Simulation summary

r2SCAN run on Sc7Al3 (space group No. 71) finished: mean Bader basin volume (Sc) = 15.0 Å³, mean Bader basin volume (Al) = 35.7 Å³
r2SCAN+rVV10 run on Sr2RhGe (space group No. 160) finished: mean Bader basin volume (Sr) = 36.6 Å³, mean Bader basin volume (Rh) = 30.6 Å³, mean Bader basin volume (Ge) = 26.0 Å³
r2SCAN run on NbIrSi (space group P21/m) finished: mean Bader basin volume (Nb) = 13.3 Å³, mean Bader basin volume (Ir) = 19.7 Å³, mean Bader basin volume (Si) = 11.5 Å³
r2SCAN run on Ce2CmN3 (space group Immm) finished: mean Bader basin volume (Ce) = 17.9 Å³, mean Bader basin volume (Cm) = 18.2 Å³, mean Bader basin volume (N) = 14.5 Å³